According to r²SCAN+rVV10, the band of the Si-O stretch of OH bonded to Si (mixed with the bend of OH bonded to Si; motion of the slab's own bonds; the lower in wavenumber of 2 such; 2 modes per cell) at the reacting site after the step O-Ru(C5H5)* + H2O + H2O → O-Ru(OH)* + CpH + H2O (earlier: RuCp2 binds at O-H and loses Cp as CpH) on α-cristobalite SiO2(101) with 4.9 single silanols per nm² (1.6 nm² cell) (remark: such values missed their lab check in r2SCAN+rVV10; the product may have lower forms) has an intensity-weighted ⟨ν̃_harm⟩ of 892 cm⁻¹ and a harmonic frequency with H replaced by D of 879 cm⁻¹.
According to GGA-PBEsol, the band of the bend of OH bonded to two Hf (the 4th highest in wavenumber of 5 such; one mode per cell) at the reacting site after the step O-H* + O-HfCl3* → (O)2HfCl2* + HCl (earlier: HfCl4 binds at O-H and loses Cl as HCl) on amorphous HfO2 with 6.7 OH per nm² (1.2 nm² cell) (remark: such values missed their lab check in r2SCAN+rVV10; one small patch, and a learned potential made the glass; the product may have lower forms) has a ν̃_harm of 728 cm⁻¹.